{"formula": "amorphous InGaZnO4 surface with 6.9 OH groups per nm²", "case": "band of the bend of OH bonded to two Zn (mixed with the bend of OH bonded to Ga and In; the lower in wavenumber of 2 such; one mode per cell) at the reacting site before the step O-H* + O-SiH2(NEt2)* → (O)2SiH2* + HNEt2 (earlier: SiH2(NEt2)2 binds at O-H and loses NEt2 as HNEt2), slab model with a cell area of 1.2 nm²", "xc": "GGA-PBEsol", "remark": "such values missed their lab check in r2SCAN+rVV10; one small patch, and a learned potential made the glass", "band position (harmonic approximation) [cm^-1]": 732}